When a freestanding (010)-oriented monoclinic HfO₂ (P21/c) thin film with a thickness of 6 cation layers (NH groups replacing surface oxygen one for one, 2 per 26 Å² on each face) is calculated with r2SCAN on r2SCAN+rVV10 geometries (remark: not checked against measurements), the surface formation energy (mean of both faces, relative to the crystal and free NH3 and H2O at 0 K) is 2.9 J/m^2, the ΔE vs. bulk m-phase (P21/c) and free NH₃ and H₂O at 0 K is 788.7 meV per cation and the ΔE_rxn of the bare slab with NH₃, evolving H₂O, per O exchanged for NH (negative if exothermic) is 1.080 eV.